DFT results

formula  symmetry  system  functional  mean density of states in a window of roughly ±0.4 eV centred on E_F [states/eV per atom]
WC-type TaN  -  point defect Pd_Ta, with 25% palladium  HSEsol  0.220
intermetallic Zr4MoIr3  I4/mmm, #139  point defect Ru_Ir (site 2 of 2), site fraction 1/12  rMS-RPBEl  0.467
C2 Si1 V3  P63/mmc, #194  point defect Vac_V[0] (6-fold site), supercell size: 48 atoms  MS-B86bl  0.618
tantalum boride (Ta3B4)  Immm, #71  point defect Sn_Ta (7-fold site), site fraction 1/15  vdW-DF3-opt1  0.274
AlB2-type ScB2  -  point defect Sn_Sc, site fraction 1/8  DFT-PBEsol  0.298
hafnium zirconium cobalt silicide (Hf2ZrCo2Si3)  Cmcm, #63  -  DFT-r2SCAN  0.680
2H-NbSe2  -  -  DFT (LDA)  0.755
intermetallic W3Mo3Ru7  R3m, #160  point defect V_Mo[0] (next to 2 Mo and 6 Ru), supercell size: 52 atoms  optPBE-vdW  1.029
hafnium titanium nitride (Hf2Ti2N)  Cmmm, #65  -  DFT-r2SCAN  0.731
NiCo2Si2  Pmma  -  optB88-vdW  0.611
anti-ThCr2Si2-type La2BiO2  -  point defect Ta_Bi, site fraction 1/5  DFT-PBEsol  0.371
intermetallic MoCr2  Fd-3m, #227  -  optB86b-vdW  1.354